{"compound": "MgAg2GeTe4(100) surface", "space_group": "No. 121", "system": "t_film = 15.8 Å", "method": "mBEEF", "remark": "doubtful: it includes the strain energy of another functional's geometry", "surface energy [J/m²]": 0.40}
{"compound": "MgPbSnS3", "space_group": "No. 156", "method": "r2SCAN meta-GGA", "calculated minimum direct band gap [eV]": 0.723}
{"compound": "Hf2ZrSnSe8", "space_group": "P2/m", "system": "Cl substituting for Se (site 2 of 4), 1 in 16", "method": "optB88-vdW", "remark": "doubtful: it includes the strain energy of another functional's geometry", "substitutional energy [eV]": -1.56}
{"compound": "Sr3HfFe2O9", "space_group": "No. 164", "system": "neutral missing iron atom (VFe), supercell size: 45 atoms, reference: pure elements", "method": "r2SCAN meta-GGA", "ΔEf [eV]": 7.30}